## Ge5SSeTe3 (Cm)
DFT-LDA results
volume: 24 Å³/atom

## ZnHg$_2$MgSe$_4$ (R3m), in the MgHg$_2$ZnS$_4$ lattice
HISS results
calculated band gap: 1.7 eV

## SnGe$_3$Si$_6$ (R3m), -1.2% (0001) biaxial strain
r²SCAN0 results
calculated smallest direct gap: 1.806 eV
energy relative to the unstrained cell: 4.207 meV/atom
mean in-plane stress, positive in tension: -2.620 GPa

## Al$_4$S$_4$BrClI$_2$ (P1)
r²SCAN+D3(BJ) results
density: 2.978 g/cm³
mean distance to the nearest neighbour: 2.286 Å
lattice constant a: 7.377 Å
lattice constant b: 7.499 Å
lattice constant c: 7.820 Å
mean distance from the S site to its 3 nearest neighbours: 2.307 Å

## Ga2Si4O11 (P-1)
rVV10 results
formation energy: -2.5 eV/atom

## IrCuSiS$_4$ (Imma)
DFT (PBEsol) results
volume: 16 Å³/atom

## NbSi$_4$C$_5$ (P3m1)
HSE06 hybrid DFT results
lowest optical phonon at the zone centre (negative if imaginary): -306.2 cm⁻¹

## Nb3VW2 (P3m1)
PET-MAD-S 1.6 (machine-learned potential) results
transverse speed of sound in a polycrystal: 1.947 km/s
elastic Debye temperature: 256.0 K